Relaxed structures from a DFT study of these cases:
- an O vacancy with added H and F near the interface of orthorhombic Hf0.5Zr0.5O2(100) on amorphous SiO2
- an O vacancy near the interface of orthorhombic Hf0.5Zr0.5O2(100) on amorphous SiO2

They can include metastable forms and reference structures, such as a clean host or a free molecule. Learned potentials proposed many of the starting structures, and made any amorphous part.

A periodic cell (FHHf25O173Si37Zr25, charge -2), relaxed in r2SCAN:
262
Lattice="11.3069 0 0 0.0483 11.343 0 0 0 25.8547" pbc="T T T"
O 11.18 10.235 0.011
O 6.72 1.027 0.135
O 2.864 5.982 0.156
O 4.926 7.619 0.224
O 7.247 8.816 0.233
O 9.298 1.843 0.254
O 0.333 6.756 0.307
O 4.872 4.096 0.37
O 2.432 10.899 0.369
Zr 9.097 4.095 0.938
Zr 2.4 1.813 0.962
Hf 1.083 4.952 0.969
Hf 3.538 9.295 1.106
Zr 11.278 8.58 1.191
Hf 5.891 2.749 1.339
Zr 4.629 5.804 1.301
Zr 6.822 10.664 1.282
Hf 10.45 0.58 1.428
Hf 8.211 7.372 1.392
O 8.787 10.71 1.707
O 4.236 1.565 1.756
O 10.904 3.643 1.798
O 6.584 6.166 1.832
O 1.844 8.411 1.866
O 0.926 1.051 2.442
O 7.67 3.289 2.401
O 2.006 3.375 2.419
O 5.299 10.048 2.403
O 9.891 7.898 2.546
O 3.17 5.542 2.64
O 8.885 5.582 2.55
O 6.461 0.994 2.713
O 4.136 7.879 2.659
O 11.015 10.206 2.671
O 0.675 6.087 2.912
O 7.456 8.653 2.935
O 5.269 4.009 2.964
O 2.993 10.673 2.996
O 9.767 1.585 3.083
Zr 4.593 0.47 3.629
Zr 0.245 2.815 3.616
Zr 7.041 5.104 3.647
Zr 2.405 7.295 3.635
Zr 9.248 9.668 3.727
Hf 7.929 1.784 4.008
Hf 3.426 4.045 4.019
Hf 10.286 6.277 4.017
Hf 5.625 8.561 3.979
Hf 1.241 10.837 3.985
O 3.477 1.941 4.423
O 5.796 6.508 4.44
O 10.311 4.212 4.47
O 1.203 8.745 4.479
O 8.049 11.069 4.477
O 0.487 1.244 5.012
O 7.279 3.534 5.039
O 9.541 8.067 5.034
O 5.019 10.308 5.039
O 2.728 5.774 5.092
O 1.675 3.494 5.187
O 8.444 5.814 5.17
O 6.16 1.269 5.29
O 3.9 8.05 5.266
O 10.693 10.36 5.259
O 6.936 8.796 5.638
O 9.127 1.972 5.731
O 4.675 4.223 5.686
O 0.141 6.47 5.731
O 2.43 11.012 5.701
Zr 2.305 1.74 6.297
Zr 9.085 4.067 6.289
Zr 4.519 6.335 6.337
Zr 11.33 8.617 6.296
Zr 6.815 10.869 6.292
Hf 10.338 0.615 6.614
Hf 1.343 5.04 6.612
Hf 8.089 7.412 6.593
Hf 5.868 2.856 6.652
Hf 3.591 9.609 6.687
O 4.153 1.73 7.134
O 10.929 3.827 7.064
O 6.397 6.225 7.091
O 8.67 10.774 7.09
O 1.835 8.46 7.165
O 0.796 1.123 7.594
O 3.102 5.592 7.643
O 9.848 7.946 7.607
O 7.641 3.403 7.723
O 5.367 10.214 7.661
O 8.756 5.675 7.761
O 6.52 1.156 7.938
O 2.001 3.321 7.87
O 4.207 7.954 7.899
O 11.035 10.211 7.861
O 7.451 8.557 8.292
O 3.024 10.902 8.306
O 9.744 1.647 8.419
O 5.264 3.947 8.38
O 0.702 5.894 8.387
Zr 4.747 0.62 8.949
Zr 0.16 2.878 8.928
Zr 6.965 5.207 8.913
Zr 9.164 9.763 8.881
Zr 2.185 7.295 8.988
Hf 10.183 6.38 9.19
Hf 1.204 10.915 9.184
Hf 3.448 4.007 9.264
Hf 5.639 8.654 9.295
Hf 7.952 1.928 9.383
O 10.143 4.221 9.691
O 5.685 6.579 9.676
O 1.542 9.058 9.795
O 8.098 11.228 9.808
O 3.505 1.976 9.874
O 0.581 1.25 10.176
O 2.874 5.708 10.197
O 9.472 8.17 10.175
O 5.056 10.428 10.268
O 7.315 3.706 10.45
O 8.315 5.996 10.366
O 10.693 10.364 10.427
O 6.148 1.461 10.62
O 1.55 3.587 10.556
O 3.893 8.162 10.697
H 1.442 7.039 10.882
O 6.956 8.926 10.942
O 4.669 4.209 11.05
Zr 0.087 8.352 11.065
O 9.168 2.18 11.18
O 10.74 6.179 11.209
O 2.433 11.027 11.198
Zr 2.271 1.676 11.512
Zr 9.119 4.366 11.501
Zr 4.508 6.355 11.459
Zr 6.767 10.957 11.618
Hf 10.163 0.458 11.76
Hf 1.187 5.331 11.769
Hf 8.282 7.612 11.852
Hf 5.987 3.084 12.116
O 6.417 6.394 12.197
Hf 3.492 9.594 12.231
F 1.724 8.555 12.446
O 8.488 11.075 12.408
O 0.471 1.581 12.639
O 10.886 3.991 12.552
O 2.938 6.01 12.76
O 9.952 8.479 12.755
O 3.643 1.317 12.964
O 8.826 5.938 13.054
O 5.15 10.523 13.067
O 6.231 1.338 13.188
O 1.995 3.461 13.23
O 7.543 3.895 13.241
O 4.655 7.801 13.236
Si 0.411 2.958 13.434
O 10.809 10.853 13.4
O 7.313 8.368 13.517
O 4.687 3.66 13.646
Si 6.143 7.3 13.588
O 0.762 5.977 13.712
Si 4.879 0.652 13.776
Si 10.339 9.462 14.007
O 2.79 9.984 14.128
Si 7.865 5.234 14.169
Si 2.239 6.255 14.261
Si 3.263 3.678 14.352
O 6.56 6.117 14.67
O 0.329 8.865 14.772
O 11.215 2.779 14.912
O 2.903 5.048 15.124
O 2.517 7.565 15.131
Si 1.906 9.07 15.105
O 9.176 9.542 15.157
O 4.801 0.782 15.412
O 2.926 2.518 15.453
O 8.735 5.011 15.526
O 0.428 0.343 16.007
Si 11.15 1.818 16.195
Si 4.132 1.944 16.351
O 9.622 7.347 16.535
O 9.575 1.675 16.552
O 5.104 3.242 16.583
Si 9.271 8.93 16.642
O 1.845 9.614 16.664
Si 9.461 5.764 16.767
O 10.848 4.987 17.099
Si 0.598 10.521 17.139
O 0.616 2.623 17.371
O 7.543 3.1 17.371
O 10.498 9.715 17.393
O 7.85 9.112 17.473
Si 8.759 2.178 17.843
Si 6.087 3.61 17.805
O 3.675 1.485 17.852
Si 11.135 3.79 18.161
O 6.144 5.177 18.239
O 8.685 5.569 18.165
O 0.899 11.326 18.522
O 8.161 0.897 18.615
O 9.785 3.067 18.744
Si 7.125 8.9 18.925
O 5.604 2.733 19.079
Si 7.404 5.816 19.076
O 5.498 9.008 19.173
Si 4.26 1.867 19.331
O 0.717 4.302 19.381
O 7.394 7.386 19.394
O 1.306 6.885 19.697
O 7.78 9.986 19.932
Si 8.474 0.073 19.963
Si 0.338 10.934 19.98
O 4.667 0.514 20.093
O 0.574 9.355 20.076
O 10.088 11.216 20.128
O 3.324 2.678 20.398
Si 1.195 5.427 20.398
O 3.106 8.717 20.409
O 7.532 5.055 20.491
Si 1.57 8.222 20.579
Si 4.715 8.768 20.596
O 2.663 5.11 20.963
O 1.012 0.428 21.139
O 7.996 0.963 21.201
O 5.113 4.37 21.222
O 5.202 7.421 21.354
Si 3.602 3.909 21.453
Si 4.69 0.149 21.677
Si 6.608 4.621 21.742
O 0.193 5.517 21.669
O 5.101 9.929 21.663
O 1.088 7.93 22.102
O 7.228 3.262 22.328
O 3.278 0.385 22.364
Si 7.247 1.66 22.418
O 5.753 1.056 22.486
Si 1.709 0.641 22.566
Si 0.46 6.614 22.842
O 6.51 5.778 22.872
Si 5.455 7.014 22.908
O 3.407 3.652 23.043
O 1.419 2.129 23.133
O 4.076 6.654 23.646
O 10.4 6.765 23.677
O 6.137 8.232 23.745
O 1.233 10.908 23.665
O 8.083 1.34 23.767
O 1.618 6.188 23.859
Si 2.521 2.834 24.143
Si 2.822 6.932 24.678
O 3.307 1.7 24.956
O 2.652 8.462 25.153
Si 7.917 1.863 25.271
Si 10.182 6.42 25.27
Si 5.85 8.661 25.264
Si 1.13 11.074 25.258
O 1.87 3.566 25.482
O 10.678 4.776 25.51
O 7.429 3.369 25.607
O 5.181 10.085 25.645
O 0.577 1.201 25.764
O 8.627 5.873 25.791
O 9.67 7.964 25.85

A periodic cell (FHHf25O173Si37Zr25, charge +2), relaxed in r2SCAN:
262
Lattice="11.3069 0 0 0.0483 11.343 0 0 0 25.8547" pbc="T T T"
O 11.182 10.276 0.029
O 6.725 1.062 0.145
O 2.866 6.004 0.142
O 4.944 7.644 0.191
O 7.258 8.832 0.232
O 9.299 1.877 0.284
O 0.328 6.772 0.304
O 4.86 4.095 0.401
O 2.445 10.907 0.37
Zr 2.426 1.839 0.929
Zr 9.109 4.115 0.918
Hf 1.083 4.96 0.894
Hf 3.55 9.258 0.98
Zr 11.283 8.603 1.166
Zr 6.824 10.684 1.244
Hf 5.915 2.765 1.344
Zr 4.638 5.834 1.257
Hf 10.467 0.604 1.422
Hf 8.225 7.394 1.371
O 8.796 10.727 1.734
O 4.249 1.589 1.782
O 10.914 3.688 1.816
O 6.586 6.19 1.841
O 1.855 8.451 1.862
O 7.69 3.321 2.423
O 2.029 3.412 2.432
O 5.31 10.097 2.388
O 0.931 1.09 2.471
O 9.901 7.929 2.542
O 8.892 5.607 2.566
O 4.16 7.919 2.623
O 6.496 1.021 2.728
O 3.22 5.589 2.651
O 11.045 10.232 2.687
O 0.702 6.135 2.928
O 5.289 4.007 3.011
O 7.476 8.671 2.952
O 9.787 1.611 3.113
O 3.004 10.743 3.099
Zr 4.601 0.519 3.6
Zr 0.261 2.854 3.592
Zr 7.052 5.111 3.619
Zr 2.41 7.331 3.573
Zr 9.261 9.705 3.692
Hf 5.645 8.588 3.916
Hf 7.948 1.815 3.997
Hf 3.421 4.079 3.992
Hf 10.299 6.302 3.982
Hf 1.247 10.889 3.993
O 3.484 1.981 4.483
O 10.324 4.239 4.507
O 5.809 6.526 4.455
O 1.243 8.796 4.503
O 8.075 11.1 4.518
O 9.561 8.094 5.04
O 5.06 10.329 5.021
O 0.512 1.291 5.066
O 7.289 3.556 5.062
O 2.747 5.819 5.111
O 1.667 3.568 5.22
O 8.458 5.831 5.205
O 3.936 8.079 5.239
O 6.151 1.298 5.321
O 10.699 10.389 5.274
O 4.664 4.245 5.723
O 0.163 6.52 5.714
O 6.939 8.809 5.672
O 9.158 2.016 5.764
O 2.455 11.073 5.82
Zr 0.06 8.624 6.248
Zr 2.313 1.824 6.275
Zr 9.11 4.092 6.273
Zr 4.573 6.334 6.254
Zr 6.836 10.891 6.258
Hf 3.669 9.634 6.547
Hf 10.371 0.644 6.593
Hf 5.874 2.892 6.636
Hf 1.363 5.143 6.627
Hf 8.116 7.419 6.552
O 6.422 6.223 7.1
O 1.914 8.559 7.125
O 4.13 1.703 7.236
O 10.95 3.971 7.168
O 8.663 10.849 7.153
O 9.861 7.966 7.64
O 0.86 1.102 7.657
O 7.629 3.462 7.72
O 3.14 5.667 7.693
O 5.364 10.291 7.687
O 8.78 5.701 7.841
O 10.986 10.22 7.829
O 6.58 1.196 7.948
O 1.997 3.4 7.93
O 4.266 8.005 7.861
O 0.737 6.275 8.333
O 7.481 8.576 8.31
O 9.789 1.758 8.43
O 5.239 3.938 8.426
O 3.054 10.698 8.562
Zr 9.138 9.756 8.847
Zr 6.935 5.246 8.904
Zr 2.467 7.44 8.854
Zr 4.856 0.757 8.985
Zr 0.183 2.93 8.95
Hf 10.199 6.444 9.17
Hf 1.051 10.892 9.167
Hf 7.967 1.979 9.328
Hf 3.42 4.071 9.338
Hf 5.689 8.732 9.284
H 3.379 10.21 9.345
O 5.677 6.661 9.67
O 1.179 8.8 9.67
O 10.321 4.393 9.843
O 8.222 11.301 9.935
O 3.524 1.977 10.014
O 0.554 1.255 10.184
O 2.712 5.85 10.249
O 9.61 8.189 10.245
O 5.067 10.509 10.307
O 7.309 3.739 10.409
O 8.407 6.014 10.401
O 10.649 10.422 10.353
O 3.836 8.281 10.548
O 6.187 1.503 10.581
O 1.609 3.549 10.624
O 7.014 8.998 10.919
O 4.663 4.353 11.036
O 0.052 6.612 11.023
O 2.188 10.837 11.119
O 9.145 2.228 11.16
Zr 4.436 6.462 11.43
Zr 0.043 8.723 11.394
Zr 2.176 1.558 11.53
Zr 9.03 4.317 11.518
Hf 10.033 0.48 11.7
Zr 6.804 11.007 11.656
Hf 1.219 5.257 11.843
Hf 8.211 7.585 11.844
Hf 5.907 3.096 12.079
O 6.362 6.43 12.146
F 1.868 8.277 12.267
Hf 3.508 9.697 12.332
O 10.863 3.991 12.521
O 8.506 11.133 12.593
O 0.276 1.478 12.678
O 2.986 5.864 12.813
O 3.512 0.776 12.906
O 9.881 8.198 12.869
O 11.008 10.306 12.91
O 8.758 5.844 12.999
O 6.12 1.302 13.083
O 4.603 7.83 13.146
O 7.42 3.859 13.225
O 5.298 10.384 13.152
O 1.895 3.256 13.266
Si 0.271 2.888 13.453
O 4.486 3.336 13.519
O 7.286 8.326 13.524
Si 6.084 7.295 13.568
Si 4.878 0.524 13.794
O 0.798 5.858 13.767
Si 10.353 9.277 14.019
O 2.699 9.821 14.113
Si 7.784 5.197 14.162
Si 2.277 6.109 14.328
Si 3.156 3.476 14.391
O 6.448 6.068 14.604
O 0.341 8.676 14.753
O 11.031 2.713 14.905
O 9.236 9.614 15.125
O 2.907 4.867 15.153
O 2.565 7.431 15.18
Si 1.891 8.908 15.17
O 4.811 0.702 15.401
O 2.858 2.304 15.462
O 8.666 5.005 15.486
O 0.366 0.287 15.962
Si 11.053 1.754 16.217
Si 4.111 1.833 16.38
O 9.538 7.354 16.417
O 5.028 3.18 16.519
O 9.499 1.548 16.599
Si 9.234 8.941 16.63
Si 9.413 5.772 16.725
O 1.811 9.553 16.657
O 10.8 4.989 17.023
Si 0.577 10.493 17.139
O 0.539 2.609 17.331
O 7.479 3.074 17.272
O 7.811 9.143 17.42
O 10.491 9.666 17.373
Si 6.031 3.598 17.732
Si 8.668 2.164 17.844
O 3.688 1.377 17.872
Si 11.067 3.8 18.116
O 6.101 5.172 18.125
O 8.641 5.585 18.111
O 0.917 11.304 18.493
O 8.025 0.949 18.674
O 9.706 3.095 18.683
Si 7.087 8.915 18.892
O 5.557 2.758 19.025
Si 7.337 5.813 19.003
O 5.47 9.063 19.161
Si 4.264 1.843 19.343
O 0.651 4.324 19.325
O 7.318 7.383 19.304
O 1.272 6.896 19.67
O 7.805 9.956 19.897
Si 8.445 0.068 19.959
Si 0.319 10.941 19.956
O 10.076 11.28 20.003
O 4.741 0.537 20.136
O 0.528 9.36 20.076
O 3.289 2.649 20.373
O 7.468 5.04 20.407
Si 1.152 5.432 20.355
O 3.077 8.735 20.374
Si 1.547 8.23 20.555
Si 4.684 8.787 20.579
O 2.616 5.088 20.914
O 0.982 0.423 21.13
O 5.073 4.358 21.181
O 8.007 0.871 21.265
O 5.178 7.426 21.316
Si 3.564 3.9 21.407
O 0.164 5.52 21.642
Si 4.7 0.146 21.713
Si 6.577 4.597 21.678
O 5.06 9.916 21.685
O 1.1 7.925 22.091
O 7.205 3.237 22.257
O 3.269 0.415 22.358
Si 7.245 1.642 22.422
Si 1.696 0.638 22.544
O 5.763 1.019 22.562
O 6.495 5.754 22.815
Si 0.449 6.613 22.806
Si 5.462 7.002 22.855
O 3.382 3.66 23.01
O 1.395 2.115 23.143
O 4.085 6.662 23.627
O 10.398 6.779 23.664
O 6.174 8.201 23.713
O 1.237 10.91 23.668
O 8.107 1.391 23.779
O 1.596 6.173 23.85
Si 2.514 2.839 24.103
Si 2.817 6.917 24.623
O 3.313 1.729 24.958
O 2.649 8.451 25.128
Si 10.183 6.444 25.244
Si 5.887 8.667 25.21
Si 1.14 11.098 25.249
Si 7.927 1.896 25.27
O 1.871 3.577 25.463
O 10.676 4.788 25.496
O 7.431 3.399 25.637
O 5.208 10.091 25.601
O 0.596 1.222 25.787
O 8.635 5.897 25.799
O 9.677 7.989 25.841

A periodic cell (FHHf25O173Si37Zr25), relaxed in r2SCAN:
262
Lattice="11.3069 0 0 0.0483 11.343 0 0 0 25.8547" pbc="T T T"
O 11.171 10.284 0.004
O 6.716 1.087 0.142
O 2.859 6.013 0.178
O 4.926 7.657 0.222
O 7.25 8.845 0.246
O 9.294 1.9 0.269
O 0.327 6.779 0.308
O 2.433 10.927 0.336
O 4.866 4.13 0.39
Zr 2.417 1.85 0.929
Zr 9.11 4.126 0.948
Hf 1.076 4.971 0.939
Hf 3.543 9.316 1.052
Zr 11.29 8.618 1.161
Zr 6.826 10.712 1.25
Zr 4.637 5.846 1.303
Hf 10.46 0.631 1.41
Hf 5.904 2.8 1.352
Hf 8.228 7.41 1.393
O 8.784 10.756 1.722
O 4.252 1.607 1.751
O 10.915 3.684 1.819
O 6.594 6.209 1.842
O 1.853 8.458 1.868
O 0.942 1.096 2.403
O 7.69 3.335 2.419
O 2.033 3.419 2.437
O 5.331 10.095 2.395
O 9.916 7.941 2.544
O 8.896 5.625 2.583
O 11.024 10.248 2.647
O 6.484 1.038 2.736
O 3.223 5.592 2.691
O 4.158 7.936 2.651
O 0.707 6.126 2.917
O 5.294 4.046 2.994
O 7.486 8.683 2.969
O 3.023 10.733 2.957
O 9.787 1.623 3.095
Zr 4.595 0.524 3.598
Zr 0.287 2.855 3.626
Zr 7.058 5.147 3.645
Zr 2.424 7.337 3.612
Zr 9.263 9.718 3.7
Hf 1.262 10.882 3.916
Hf 7.953 1.841 4.006
Hf 3.425 4.081 4.048
Hf 10.32 6.32 4.007
Hf 5.643 8.627 3.959
O 3.519 1.989 4.456
O 10.359 4.266 4.508
O 5.835 6.582 4.458
O 1.212 8.789 4.464
O 8.097 11.123 4.537
O 0.534 1.252 4.939
O 7.329 3.598 5.043
O 5.07 10.38 5.045
O 2.756 5.837 5.14
O 9.563 8.119 5.054
O 8.483 5.868 5.222
O 3.921 8.135 5.247
O 10.704 10.395 5.236
O 6.22 1.343 5.339
O 1.703 3.539 5.268
O 2.485 11.041 5.621
O 9.185 2.071 5.744
O 4.738 4.316 5.684
O 0.185 6.54 5.718
O 6.947 8.845 5.691
Zr 0.062 8.658 6.238
Zr 2.368 1.696 6.346
Zr 9.143 4.139 6.296
Zr 4.589 6.391 6.269
Zr 6.844 10.925 6.288
Hf 10.358 0.661 6.545
Hf 5.921 2.968 6.638
Hf 8.125 7.466 6.598
Hf 3.636 9.695 6.65
Hf 1.383 5.139 6.669
O 6.463 6.249 7.098
O 1.909 8.604 7.116
O 4.239 1.926 7.164
O 10.952 4.043 7.192
O 8.685 10.853 7.172
O 0.688 1.368 7.43
O 7.67 3.49 7.735
O 3.166 5.696 7.709
O 9.893 8.022 7.664
O 5.338 10.308 7.704
O 4.374 7.95 7.798
O 11.104 10.277 7.803
O 8.808 5.758 7.861
O 6.578 1.189 7.967
O 2.028 3.428 7.978
O 2.906 0.059 8.072
O 0.766 6.296 8.341
O 5.278 4.031 8.435
O 7.495 8.64 8.352
O 9.76 1.753 8.456
Zr 9.266 9.795 8.847
Zr 4.764 0.758 8.912
Zr 0.203 2.865 8.921
Zr 6.952 5.295 8.921
Zr 2.544 7.503 8.878
H 3.011 9.425 8.952
Hf 1.394 10.61 9.128
Hf 10.251 6.463 9.194
Hf 7.953 1.993 9.334
Hf 3.442 4.111 9.335
Hf 5.671 8.765 9.306
O 5.69 6.677 9.707
O 1.023 8.609 9.691
O 10.331 4.402 9.838
O 0.859 1.147 9.933
O 8.315 11.3 10.021
O 3.63 2.052 10.069
O 2.716 5.867 10.277
O 9.572 8.223 10.286
O 10.746 10.428 10.345
O 5.077 10.551 10.28
O 7.316 3.755 10.414
O 8.412 6.034 10.416
O 6.231 1.506 10.603
O 1.594 3.533 10.636
O 3.903 8.242 10.684
O 6.956 8.991 10.986
O 4.684 4.364 11.062
O 11.283 6.578 11.091
O 2.251 10.722 11.098
O 9.163 2.236 11.15
Zr 2.19 1.518 11.433
Zr 11.311 8.723 11.436
Zr 9.056 4.326 11.49
Zr 4.453 6.43 11.491
Hf 9.914 0.417 11.643
Zr 6.76 11.013 11.645
Hf 1.204 5.241 11.832
Hf 8.186 7.586 11.861
Hf 5.911 3.073 12.056
O 6.378 6.41 12.195
F 1.833 8.249 12.301
Hf 3.514 9.64 12.35
O 0.254 1.459 12.483
O 10.857 3.975 12.524
O 8.45 11.114 12.646
O 2.962 5.835 12.836
O 3.471 0.711 12.909
O 9.85 8.2 12.912
O 10.958 10.329 12.938
O 8.765 5.824 13.01
O 6.078 1.281 13.09
O 7.421 3.819 13.234
O 5.291 10.351 13.166
O 1.88 3.189 13.252
O 4.603 7.757 13.26
Si 0.262 2.806 13.36
O 4.469 3.299 13.519
Si 6.097 7.251 13.631
O 7.293 8.284 13.598
Si 4.84 0.493 13.785
O 0.767 5.826 13.777
Si 10.318 9.296 14.038
Si 7.797 5.152 14.154
O 2.695 9.767 14.154
Si 2.242 6.066 14.339
Si 3.13 3.433 14.367
O 6.468 6.008 14.648
O 11.012 2.569 14.809
O 0.302 8.693 14.787
O 2.871 4.814 15.154
O 2.498 7.374 15.228
Si 1.864 8.868 15.191
O 9.212 9.632 15.162
O 4.795 0.671 15.404
O 2.844 2.276 15.468
O 8.685 4.961 15.488
O 0.349 0.234 15.974
Si 11.042 1.71 16.174
Si 4.103 1.81 16.368
O 9.502 7.342 16.426
O 5.028 3.153 16.525
O 9.491 1.523 16.587
Si 9.21 8.93 16.642
Si 9.403 5.754 16.715
O 1.787 9.503 16.695
O 10.803 4.995 17.027
Si 0.555 10.451 17.155
O 0.523 2.606 17.267
O 7.481 3.053 17.279
O 7.787 9.136 17.437
O 10.465 9.634 17.413
Si 6.029 3.575 17.729
Si 8.674 2.141 17.834
O 3.686 1.365 17.874
Si 11.071 3.784 18.088
O 6.099 5.149 18.131
O 8.638 5.563 18.112
O 0.887 11.293 18.497
O 8.036 0.927 18.673
O 9.718 3.07 18.667
Si 7.071 8.901 18.906
O 5.564 2.74 19.031
Si 7.335 5.795 19.003
O 5.455 9.043 19.183
Si 4.264 1.832 19.339
O 0.646 4.302 19.313
O 7.309 7.366 19.304
O 1.235 6.886 19.673
O 7.784 9.945 19.914
Si 8.432 0.055 19.972
Si 0.308 10.94 19.969
O 10.06 11.251 20.041
O 4.739 0.525 20.136
O 0.533 9.363 20.1
Si 1.139 5.413 20.35
O 3.295 2.645 20.37
O 7.467 5.039 20.417
O 3.067 8.698 20.382
Si 1.531 8.211 20.567
Si 4.671 8.77 20.603
O 2.618 5.085 20.878
O 0.97 0.454 21.117
O 5.067 4.369 21.172
O 7.984 0.873 21.265
O 5.176 7.422 21.349
Si 3.559 3.902 21.402
Si 4.683 0.146 21.716
Si 6.566 4.604 21.685
O 0.18 5.489 21.658
O 5.033 9.913 21.697
O 1.083 7.903 22.095
O 3.249 0.428 22.339
O 7.185 3.236 22.253
Si 7.229 1.643 22.431
Si 1.679 0.666 22.54
O 5.747 1.015 22.563
O 6.487 5.752 22.828
Si 0.455 6.588 22.829
Si 5.452 7.003 22.896
O 3.369 3.676 23
O 1.385 2.148 23.123
O 1.214 10.929 23.643
O 4.078 6.66 23.659
O 10.398 6.76 23.67
O 6.162 8.203 23.744
O 8.093 1.402 23.781
O 1.61 6.177 23.866
Si 2.5 2.859 24.109
Si 2.814 6.935 24.672
O 3.301 1.735 24.931
O 2.638 8.469 25.149
Si 5.868 8.676 25.247
Si 1.123 11.114 25.232
Si 7.916 1.923 25.275
Si 10.182 6.445 25.263
O 1.87 3.594 25.467
O 10.676 4.795 25.51
O 7.428 3.426 25.63
O 5.198 10.108 25.613
O 0.58 1.242 25.745
O 8.637 5.906 25.816
O 9.676 7.997 25.838
